Relaxed structures from a DFT study of a free-standing 1.22 nm thick (100) film of PtAl (P213); 10 atomic layers, both faces Al/Pt-terminated and cut 0.92 Å above the next Al/Pt layer, with 4.2 O atoms/nm² adsorbed in an ordered layer on the top face

They can include metastable forms, forms that only their symmetry keeps from distorting, and reference structures, such as a clean host or a free molecule. Many lattices were held, and may come from another functional.

A film (10 Al, 1 O and 10 Pt atoms), relaxed in PBEsol:
21
Lattice="4.8774 0 0 0 4.8774 0 0 0 25.7" pbc="T T F"
Al 0.752 1.842 7.663
Pt 1.64 4.224 7.721
Al 4.084 4.184 8.351
Pt 3.19 1.752 8.47
Pt 0.69 0.845 10.043
Al 1.659 3.262 10.021
Al 3.142 0.845 10.876
Pt 4.091 3.3 10.888
Al 0.691 1.774 12.433
Pt 1.629 4.214 12.432
Pt 3.127 1.762 13.309
Al 4.063 4.207 13.322
Al 1.615 3.281 14.839
Pt 0.693 0.859 14.861
Pt 4.055 3.282 15.729
Al 3.138 0.837 15.755
Pt 1.688 4.093 17.228
Al 0.761 1.671 17.337
Pt 3.189 1.776 18.12
Al 4.243 4.03 18.253
O 3.796 0.374 19.402

A film (10 Al, 1 O and 10 Pt atoms), relaxed in PBEsol:
21
Lattice="4.8774 0 0 0 4.8774 0 0 0 25.7" pbc="T T F"
Al 0.78 1.702 7.675
Pt 1.668 4.086 7.727
Al 4.113 4.042 8.358
Pt 3.22 1.604 8.476
Al 1.683 3.119 10.021
Pt 0.717 0.704 10.063
Al 3.17 0.705 10.888
Pt 4.113 3.156 10.89
Al 0.732 1.64 12.442
Pt 1.667 4.06 12.43
Pt 3.171 1.632 13.324
Al 4.097 4.073 13.311
Pt 0.748 0.698 14.827
Al 1.694 3.145 14.889
Al 3.161 0.657 15.742
Pt 4.14 3.169 15.723
Al 0.671 1.577 17.283
Pt 1.529 4.03 17.369
Pt 3.131 1.661 17.975
Al 4.089 4.306 18.21
O 2.832 3.46 19.11

A film (10 Al, 1 O and 10 Pt atoms), relaxed in PBEsol:
21
Lattice="4.8774 0 0 0 4.8774 0 0 0 25.7" pbc="T T F"
Al 0.813 1.803 7.626
Pt 1.703 4.184 7.675
Al 4.149 4.14 8.31
Pt 3.255 1.701 8.421
Pt 0.771 0.805 10.004
Al 1.741 3.222 9.973
Al 3.225 0.81 10.841
Pt 4.172 3.26 10.836
Al 0.786 1.741 12.383
Pt 1.727 4.162 12.381
Pt 3.219 1.743 13.274
Al 4.156 4.17 13.26
Pt 0.751 0.802 14.745
Al 1.729 3.216 14.827
Al 3.227 0.752 15.689
Pt 4.204 3.162 15.686
Pt 1.647 4.225 17.134
Al 0.761 1.757 17.544
Pt 3.123 1.394 18.105
Al 4.1 4.029 18.114
O 4.712 2.557 18.933

A film (10 Al, 1 O and 10 Pt atoms), relaxed in r2SCAN:
21
Lattice="4.8774 0 0 0 4.8774 0 0 0 25.7" pbc="T T F"
Al 0.811 1.788 7.614
Pt 1.694 4.163 7.64
Al 4.147 4.139 8.306
Pt 3.258 1.696 8.398
Pt 0.78 0.814 9.997
Al 1.741 3.229 9.955
Al 3.226 0.817 10.835
Pt 4.166 3.27 10.824
Al 0.783 1.742 12.381
Pt 1.718 4.158 12.38
Pt 3.22 1.739 13.27
Al 4.152 4.172 13.264
Pt 0.752 0.81 14.751
Al 1.727 3.222 14.831
Al 3.224 0.759 15.704
Pt 4.198 3.168 15.694
Pt 1.651 4.221 17.148
Al 0.763 1.754 17.572
Pt 3.124 1.379 18.139
Al 4.114 4.028 18.122
O 4.721 2.568 18.937
